OH-terminated amorphous SiO₂ (4.1 OH nm⁻²), reaction O-H* + HBpin → O-B(pin)* + H2 (HBpin = pinacolborane), 1.45 nm² cell, gas at 10 Pa; transition-state theory on r2SCAN+rVV10 (remark: not checked against measurements; one patch of a glass that a learned potential made; the slab has a lower form); log10 of the prefactor of desorption of the gaseous product in s⁻¹ (250 °C): 12.8; log10 of the rate constant of desorption of the gaseous product in s⁻¹ (250 °C): 13.0
amorphous Al2O3 with 7.2 OH per nm², reaction O-H* + MoOF4 → O-MoOF3* + HF at a full inhibitor layer of acetylacetone (enol) (bound by Hacac + OH* → C5H7O2* + H2O; 3.6 per nm²), 1.11 nm² cell, gas at 10 Pa; transition-state theory on r2SCAN+rVV10 (remark: not checked against measurements; one patch of a glass that a learned potential made; the slab has a lower form; with estimated vibrations); log10 of the prefactor of desorption of the gaseous product in s⁻¹ (400 °C): 14.2